Calculated properties

harmonic phonons in HSE06 (with PBEsol+U's Born charges) gives V2SnO6 in P4_2/mnm (element: O) a one-dimensional root-mean-square displacement of oxygen at 0 K (HSE06) of 0.0524 Å and a one-dimensional root-mean-square displacement of oxygen at 298 K (HSE06) of 0.069 Å.
harmonic phonons in HSE06 (as a correction to r2SCAN's) gives wakefieldite (VYO4) (element: O) a one-dimensional root-mean-square displacement of oxygen at 0 K (HSE06) of 0.0601 Å and a one-dimensional root-mean-square displacement of oxygen at 298 K (HSE06) of 0.094 Å.